Calculated properties

HSE06 gives a defect pair of a N monovacancy and substitutional Mg on the Ga site in wurtzite gallium mononitride (charge +1, spin 1/2, about Cs symmetry, nucleus: Mg with 3 N at 1.99 to 2.01 Å, part of the defect, 3.44 Å from the atom with the most spin) (remark: this charge is never the stable one) a ²⁵Mg nuclear quadrupole coupling constant of 26.4 MHz, an asymmetry parameter η of 0.09, a ∫(ρ↑ − ρ↓) dV over the atom's Voronoi cell of 0.120 electrons, a net s-electron spin within the atom's projector augmented-wave sphere of 0.002 electrons, a net p-electron spin within the atom's projector augmented-wave sphere of 0.007 electrons and a d-orbital spin population in the atom's PAW sphere of 0.002 electrons.
rev-vdW-DF2 predicts that the Si-terminated C54-TiSi2(111) surface with adsorbed cyclo[CH2CH2CH2CH2CH] has a Bader charge on the adsorbate (net) of -0.64 e, a ΔΦ (after minus before adsorption) at one adsorbate per 1.36 nm² of -0.41 eV and a highest harmonic vibrational frequency of the adsorbate of 3000 1/cm.
r²SCAN predicts that polar orthorhombic (Pca21) ZrO2 with Zn on 3.12% of the cation sites and compensating vacancies on 1.56% of the O sites ((111) film at +2% biaxial strain, one quasi-random Zr31ZnO63 cell, single domain, axis 1 the long one and 3 along the polarization as counted from fluorite) (remark: not checked against measurements) has a C44 of 69 GPa, a C55 of 49 GPa and a C66 of 85 GPa.
rev-vdW-DF2 gives S_ad on free-standing ML h-BN (remark: not checked against measurements) a binding energy of the free neutral atom to the sheet (positive if bound) of 0.96 eV.